Within r2SCAN+D4+SOC, a (11-20)-oriented surface of lithium strontium phosphide LiSrP [P-6m2, no. 187] (d_slab = 10.6 Å) is found to have an ionisation energy of 3.14 eV.
A (111) film of Rb2ZrBr6 (about 12 Å thick (on the ordered crystal's own axes), with Tl for the outermost Rb) was studied in r²SCAN, where its ionisation energy equals 7.08 eV.
A two-dimensional crystal of VNICl₃ [P-1, no. 2] (2L) was studied in HSE06+D3, where its ionisation energy equals 7.29 eV.
A neutral Sb vacancy in a sheet of SbTeCl (36-atom cell) was studied in r²SCAN (remark: doubtful), where its ionisation energy equals 5.40 eV.
TiGeO₄(100) [I-4m2, no. 119] (d_slab = 7.4 Å) was studied in r²SCAN, where its ionisation energy equals 7.60 eV.
Within HSE12s, hexagonal YH₃O₃(0001) [P6₃/m, no. 176] (d_slab = 8.7 Å) is found to have an ionisation energy of 6.74 eV.
Within r2SCAN+D3(BJ), the (100) surface of CdHgZnS3 [P21] (12.0 Å film) is found to have an ionisation energy of 6.09 eV.
A (100)-oriented surface of Ba-Mg-Bi compound Ba₂MgBi₂ [Cmc2₁, no. 36] (d_slab = 5.0 Å) was studied in HSE06, where its ionisation energy equals 3.00 eV.
Within vdW-DF2, a (11-20)-oriented surface of lanthanum gold oxide LaAuO [R-3m, no. 166] (d_slab = 10.1 Å) is found to have an ionisation energy of 3.85 eV.
Within HSE06, a (001)-oriented surface of sodium calcium tantalum oxide Na₃Ca₂TaO₆ [Fddd, no. 70] (d_slab = 9.8 Å) is found to have an ionisation energy of 4.63 eV.
Within r²SCAN, a two-dimensional crystal of AsP (remark: doubtful) is found to have an ionisation energy of 6.39 eV.
Within HISS, a sheet of InSb3STe5 [Cm] (3 layers) (remark: doubtful) is found to have an ionisation energy of 5.51 eV.
Within r²SCAN, B-Ta₂O₅(001) (d_slab = 13.4 Å) is found to have an ionisation energy of 8.77 eV.
A two-dimensional crystal of sodium zirconium chloride Na₂ZrCl₆ [R-3, no. 148] (4L) was studied in r2SCAN+D3(BJ)-ATM, where its ionisation energy equals 8.38 eV.
Within HSEsol, a two-dimensional crystal of SrO₄Cl₂ [Ccce, no. 68] (1-layer) is found to have an ionisation energy of 5.76 eV.
Ag₂TeS₃(010) [Cc, no. 9] (d_slab = 11.4 Å) was studied in PBEsol+D3, where its ionisation energy equals 5.11 eV.
Within r²SCAN, a (001)-oriented surface of cesium silver chloride Cs₂AgCl [Cmcm, no. 63] (d_slab = 4.9 Å) is found to have an ionisation energy of 2.41 eV.
The (11-20) surface of InGaAsSb [P3m1] (4.3 Å film) was studied in PBEsol, where its ionisation energy equals 5.22 eV.
Within HSE12s, CsCu₂Cl₂I(100) [P2₁/m, no. 11] (d_slab = 21.2 Å) is found to have an ionisation energy of 5.74 eV.
In the lab, CdTe (F-43m) shows an ionisation energy of 5.7 eV. A (010)-oriented surface of cadmium telluride CdTe [Pbca, no. 61] (d_slab = 4.6 Å) was studied in WC, where its ionisation energy equals 5.68 eV.
Within r²SCAN, PbBiO₂F(001) [P2₁/m, no. 11] (d_slab = 14.4 Å) is found to have an ionisation energy of 4.93 eV.
Within r²SCAN, a neutral Se antisite on the S site (site 2 of 2) in a sheet of In₈TeS₂Se₅ (32-atom supercell) (remark: doubtful) is found to have an ionisation energy of 6.07 eV.
Na₃Sr₂CaSb₂Bi(010) [Amm2, no. 38] (d_slab = 20.9 Å) was studied in PBEsol, where its ionisation energy equals 2.72 eV.
Within HSE06, a (001)-oriented surface of potassium gold sulfide KAuS₃ [C2/c, no. 15] (d_slab = 6.9 Å) is found to have an ionisation energy of 5.51 eV.
The (010) surface of In2PSb [Cm] (8.8 Å film) was studied in HISS+SOC, where its ionisation energy equals 5.41 eV.
The (110) surface of Li2O [Fm-3m] (8.1 Å film) was studied in SCAN, where its ionisation energy equals 5.16 eV.
Within vdW-DF3-opt2, the (001) surface of SrP2 [P21/c] (8.9 Å film) (remark: doubtful: the cells may differ in a second way, such as a distortion that only some of them made, so their differences needn't come from the stated change) is found to have an ionisation energy of 3.78 eV.
The (11-20) surface of MgHgTe2 [P3m1] (6.9 Å film) was studied in r²SCAN, where its ionisation energy equals 5.64 eV.
Experiment gives ZnTe (phase not stated) an ionisation energy of 5.76 eV (photothreshold). The (100) surface of ZnTe [P42/mnm] (11.1 Å film) was studied in r2SCAN+SOC, where its ionisation energy equals 5.36 eV.
The (11-20) surface of SnGe3 [R3m] (8.3 Å film, hydrogen-capped) was studied in PBEsol, where its ionisation energy equals 4.45 eV.
Within LDA+U, the (100) surface of FeHgO [C2/m] (4.3 Å film) (remark: doubtful) is found to have an ionisation energy of 5.23 eV.
The (010) surface of Pb6Se5Te [C2/m] (13.1 Å film) was studied in HISS, where its ionisation energy equals 5.15 eV.